KMnS2 [P-1]
functional: r²SCANh
theoretical lowest direct bandgap: 1.94 eV
ρ<sub>calc</sub>: 2.52 g/cm^3
E<sub>hull</sub> (compound itself excluded from the hull): 26 meV per atom

SnSrAs<sub>2</sub> [C2/c]
functional: r²SCAN+rVV10
B<sub>0</sub>: 41 GPa

Ba<sub>4</sub>HgFe<sub>3</sub>S<sub>8</sub>O<sub>32</sub> [P-3]
functional: r²SCAN+U
ρ<sub>calc</sub>: 4.18 g/cm^3
E<sub>hull</sub> (compound itself excluded from the hull): 32 meV per atom

TiWO<sub>10</sub>P<sub>2</sub> [P2<sub>1</sub>]
functional: r²SCAN+U
B<sub>0</sub>: 61 GPa

Al<sub>4</sub>Fe<sub>3</sub>Mn [P4/mmm]
functional: r²SCAN
magnetic moment: 0.07 μB/atom

Fe<sub>2</sub>Mn<sub>2</sub>Sr<sub>6</sub>O<sub>13</sub> [Cmmm]
functional: r²SCAN
B<sub>0</sub>: 135 GPa

Ca(BF4)2 [I-4m2]
functional: r²SCAN
theoretical band gap: 9.59 eV

sinhalite (MgAlO<sub>4</sub>B), (210) facet
functional: r²SCAN
surface energy per unit area: 0.94 J/m²

Ga<sub>2</sub>Zn<sub>2</sub>SbAsTe<sub>2</sub> [Pm]
functional: r²SCAN+rVV10
ρ<sub>calc</sub>: 5.61 g/cm^3
cohesive energy of the solid: 2.93 eV/atom

NaCu5V2O12 [Pn-3]
functional: r²SCAN
B<sub>0</sub>: 197 GPa

Be<sub>2</sub>CdMg<sub>2</sub>Te<sub>5</sub> [C2]
functional: HSE06
theoretical band gap: 2.98 eV

SiO<sub>2</sub> [I-42d]
functional: HSE06
theoretical band gap: 7.72 eV
lab value: SiO2 (quartz, P3121): band gap = 9.0 eV (approximate)

Na2Ta4O11 [R-3c], no spin
functional: r²SCAN+U
shear modulus G: 58 GPa
Young's modulus (Y): 156 GPa

Nb<sub>5</sub>Cu<sub>4</sub>Rb<sub>11</sub>Te<sub>20</sub> [P1]
functional: r²SCAN+rVV10
theoretical band gap: 1.10 eV

CrSc<sub>6</sub>O<sub>12</sub> [R-3]
functional: r²SCAN
magnetic moment: 0.00 μB/atom

A15 GaMo<sub>3</sub> [Pm-3n], (211) facet
functional: r²SCAN
E<sub>vac</sub> − E<sub>F</sub>: 4.23 eV

KBaAlMoO6 [F-43m]
functional: r²SCAN
theoretical lowest direct bandgap: 2.17 eV

CaGe [Cmcm], (100) facet
functional: r²SCAN
E<sub>vac</sub> − E<sub>F</sub>: 3.63 eV

InPSe2S2 [P1], (-111) surface
functional: HSE06, as a correction to r²SCAN+rVV10
remark: from the mean of two faces 0.8 eV apart; about 0.4 eV more on a face of like energy
HSE06 ionization potential of the most stable surface: 6.67 eV
electron affinity χ calculated with HSE06: 3.84 eV

VCuK<sub>2</sub>Te<sub>4</sub> [Fddd]
functional: HSE06
theoretical lowest direct bandgap: 1.10 eV
theoretical band gap in the presence of spin-orbit coupling: 0.82 eV

Na3LuBi2Te6 [C2/m], (10-1) surface
functional: r²SCAN+rVV10
surface energy per unit area: 0.37 J/m²

Pd9As8 [Fm-3m]
functional: r²SCAN+rVV10
theoretical band gap: 0.00 eV

ordered In<sub>0.25</sub>Al<sub>0.75</sub>Sb [Pmn2<sub>1</sub>]
functional: HSE06
theoretical band gap: 1.38 eV

Mn<sub>2</sub>O<sub>5</sub>Se [P-1]
functional: r²SCAN+U+rVV10
maximum on-site magnetic moment: 3.28 μ_B
volume magnetization μ<sub>0M</sub>: 0.00 T
energy by which FM order is favored over the best competing order: -13 meV per magnetic atom

Ta<sub>3</sub>Ti<sub>2</sub>HfYN<sub>10</sub> [Amm2]
functional: r²SCAN
magnetic moment: 0.00 μB/atom

Zr<sub>2</sub>CBi<sub>2</sub> [P-3m1]
functional: r²SCAN
heat of formation: -0.66 eV/atom

ordered CuGa<sub>0.5</sub>Al<sub>0.5</sub>Se<sub>2</sub> [I-4]
functional: r²SCAN
ionisation energy of a hydrogen-like donor: 16.8 meV
effective Bohr radius of a hydrogenic donor: 42.0 Å
static relative permittivity ε<sub>r</sub> screening a point charge: 10.2

SnPb<sub>3</sub>O<sub>8</sub> [Immm]
functional: r²SCAN
heat of formation: -1.18 eV/atom

Na<sub>5</sub>IO<sub>6</sub> [C2/m], (010) facet
functional: r²SCAN
ionisation energy: 4.37 eV

LiBC [P6<sub>3</sub>/mmc]
functional: r²SCAN
heat of formation: -0.45 eV/atom

PaOs2Si2 [I4/mmm]
functional: r²SCAN
shear modulus G: 110 GPa
Young's modulus (Y): 281 GPa

NaLaO<sub>5</sub>S [P2<sub>1</sub>/c]
functional: r²SCAN
B<sub>0</sub>: 74 GPa